At the r²SCAN level, the (10-17) facet of Fe9Hf2Th (R3m) shows a surface energy of 2.1 J/m2.

At the r²SCAN level, Ba2CuMn3Sb3Te (P4/nmm) shows a formation energy of -0.8 eV/atom.

At the r²SCAN level, Ga2MoO5 (P-1) shows a calculated least direct gap of 0.34 eV.

At the r²SCAN level, Mg3NiO20Ru3SbU2 (Cmm2) shows a shear modulus of 82 GPa and a Young's modulus of 212 GPa.

At the r2SCAN+rVV10 level, the (51-1) surface of BaSr3Ag4Bi4 (C2/m) shows a work function of 3.5 eV.

At the r2SCAN+rVV10 level, GdHfLiO4 (Pnnm) (remark: the magnetic order is undecided) shows a magnetic moment of 0.0 μB/atom.

According to r2SCAN+rVV10, ScMnInBi3 (P63mc) has a magnetic moment of 0.7 μB/atom.

According to r2SCAN+U+rVV10, O5Sn3V (P21/c) has a calculated band gap of 1.0 eV.

According to r²SCAN, B6Be2O11 (P1) has a volume of 7 Å³/atom.

According to r²SCAN, allabogdanite (Fe2P) (Pnma) has a shear modulus of 105 GPa and a Young's modulus of 271 GPa.

At the r2SCAN+rVV10 level, CaMgAg2Bi2 (P21/m) shows a calculated band gap of 0.0 eV.

At the r2SCAN+rVV10 level, GeIn2PtS5 (P4/mmm) shows a density of 6.03 g/cm³, an energy above competing phases of 312 meV/atom, a cohesive energy of 3.80 eV/atom and a states at Fermi level of 0.13 per eV per atom.

At the PBEsol+DMFT at 600 K with a fixed double counting level, ScCo2Sn (Fm-3m) (double counting: fixed, bands: pbesol, kelvin: 600) shows a magnetic ions' share of the states at the poorer edge of the gap by DMFT, taken as 0 if there is no gap or a wide band sets it of 0.00 %.

According to r²SCAN, CMn2Nb3 (P4132) has a calculated band gap of 0.0 eV.

At the HSE06 level, BeMg3O4 (P1) shows a calculated least direct gap of 6.23 eV and a density of 3.44 g/cm³.

According to PET-MAD, harmonic, on a structure that the potential relaxed and DFT didn't, Cu2CoSe3 (P63/mmc) has a lowest optical phonon at Γ (negative if imaginary) by a learned potential of 34 cm⁻¹, a highest phonon at Γ without the LO shift by a learned potential of 290 cm⁻¹, a lowest phonon among the waves that double the cell (negative if imaginary) by a learned potential of 19 cm⁻¹, a most imaginary phonon (negative, or 0 if there is none) by a learned potential of 0 cm⁻¹, a top of the phonon spectrum by a learned potential of 290 cm⁻¹ and a mean phonon frequency by a learned potential of 170 cm⁻¹.